cubic Ti4Ni5Ag3Al4 (space group P-43m, No. 215) by PBEsol (remark: doubtful) -> energy of mixing from TiAg2Al and TiNi2Al in the Fm-3m structure 58.09 meV/atom